Q: What does DFT (PBE) give for MnFePtNi intermetallic [Pmm2]?
A: The density of states N(E) averaged over approximately EF ± 0.4 eV is 0.962 states/eV per atom and the max. atomic spin moment ms is 3.511 μ_B.